Within DFT-PBEsol, a Zr-for-Ta substitution (Zr_Ta) in NbTaK2O6 (P4/mmm, #123) (on 1 of 4 sublattice sites) (remark: doubtful: the moment doesn't fit the electron count, so bands are partly filled on this k-mesh) is found to have a total magnetization of the cell of 0.515 μB and a highest spin moment of any atom of 0.028 μB.